Computed values

compound & system & theory & remark & dissociation energy at 0 K [eV] \\
\hline
the gas-phase dissociation RuOI⁺ → RuO⁺ + I & - & ωB97M-V//ωB97X-D3(BJ) & not checked against measurements; includes a large, rough spin-orbit shift; a ground state's spin is unsure; spin-contaminated & 1.87 \\
Al(OH)$_2$⁻(g) → Al(OH)(g) + OH⁻(g) & - & ωB97M-V//ωB97X-D3(BJ) & not checked against measurements & 2.95 \\
gas-phase dissociation TaF5(NCMe)⁻ → TaF5⁻ + MeCN & NCMe: acetonitrile & ωB97M-V//ωB97X-D3(BJ) & not checked against measurements & 0.87 \\
the gas-phase dissociation ZrCl3(StBu)⁺ → ZrCl2(StBu)⁺ + Cl & - & ωB97M-V//ωB97X-D3(BJ) & not checked against measurements & 2.68 \\